DFT results

Formula, Symmetry, Theory, D(E) averaged from about 0.2 eV below to about 0.2 eV above EF [states/eV per atom]
WNbSe4, P-6m2, r2SCAN+rVV10, 0.436